r2SCAN meta-GGA gives orthorhombic Y3Ru (Cmcm) an Y 4d electron count per atom (filled states) of 2.0, a barycentre of the filled part of the Y 4d band referenced to the Fermi energy of -1.60 eV, a Ru 4d electron count per atom (filled states) of 7.6 and a barycentre of the filled part of the Ru 4d band referenced to the Fermi energy of -2.06 eV.
r2SCAN+U predicts that monoclinic CeFe2GeO6 (C2/m) has an avg. Bader vol. (Ce) of 15.2 Å³, an avg. Bader vol. (Fe) of 11.0 Å³, an avg. Bader vol. (Ge) of 6.2 Å³ and an avg. Bader vol. (O) of 12.2 Å³.